First-principles data

crystal; symmetry; system; method; remark; result
(CH3)2NNH2 on chd-precovered Ru(0001) (1.9 chd/nm²); -; 1.59 nm² cell, chd: 1,3-cyclohexadiene; RPBE//rev-vdW-DF2; the same calculation in rev-vdW-DF2 missed its lab check on clean surfaces; adsorption energy E_ads (negative = bound) 0.17 eV
the reaction CO* → C* + O* on Si-terminated HfSi(210) (axes b < c < a); -; -; harmonic transition-state theory on r2SCAN+rVV10//rev-vdW-DF2; "the same calculation in rev-vdW-DF2 missed its lab check on barriers; the surface itself rearranges"; "log₁₀ of the forward rate constant kf (s⁻¹) at 200 °C -4.7; log₁₀ of the forward rate constant kf (s⁻¹) at 300 °C -1.7; log₁₀ of the forward rate constant kf (s⁻¹) at 400 °C 0.5; 300 °C reverse rate constant per site at unit coverages, log10(k/s⁻¹) -10.2; log10 of the reactive sticking probability at 300 °C -5.2"
Br-terminated Ge(100)-(2×1) (one Br per dimer atom); -; etch step (*Ge)2(*GeBr)GeBr + H2O(g) → (*Ge)2(*GeBr)Ge(OH) + HBr(g) (H2O replacing Br), 1.28 nm² surface cell; r2SCAN+rVV10; its k-points omit Γ, so the gap may be too wide; E_LUMO of the reacted slab (E_vac = 0, any gas product removed) -4.75 eV
SiO2(101) (α-cristobalite, 4.9 F nm⁻²); -; Al atom (bonded to O and 2 C, and to O of the surface) of intact adsorbed AlMe2(OiPr), surface coverage 0.61 nm⁻²; HSE06 ΔSCF on r2SCAN+rVV10 geometries; not checked against measurements; Al 2p3/2 BE shift from Al coordinated to O and 2 C in dimethylaluminum isopropoxide (DMAI) vapor 0.54 eV
the reactant complex of the gas-phase abstraction Sc(N(CH3)2)3 + Cl → Sc(CH3NCH2)(N(CH3)2)2 + HCl; -; doublet; r2SCAN-D4//ωB97X-D3(BJ); not checked against measurements; enthalpy relative to the separated reactants at 298 K -346.8 kJ/mol
atomic-O-covered Al-terminated D023-ZrAl3(110) surface; -; surface cell area 1.47 nm²; optB88-vdW//rev-vdW-DF2; "not checked against measurements; the surface itself rearranges"; "E_f per adsorbate at 21.1 nm⁻² (average, referenced to O2(g)) -4.79 eV; E_f per adsorbate at 21.8 nm⁻² (average, referenced to O2(g)) -4.78 eV"
corundum (alumina); -; (Mg_Al + Zn_Al) complex, charge 0, spin 1, about C1 symmetry, nucleus: O with 2 Al at 1.84 to 1.93 Å, 1 Mg at 1.99 Å and 1 Zn at 2.24 Å, with the most spin; r2SCAN on HSE06 geometries; in a test radical the isotropic part was over 25% off the all-electron value; "¹⁷O A_iso -33.2 MHz; ¹⁷O dipolar hyperfine coupling T (A∥ = a_iso + 2T) -43.4 MHz"
MgZnSe2; P-4m2; point defect Bi_Mg, chemically ordered alloy; hybrid DFT (HSE06); this charge state isn't settled; "minimum Bi–Se interatomic distance in charge state +2 2.70 angstrom; Δr(Bi) from the lattice site, q = +2 0.01 angstrom"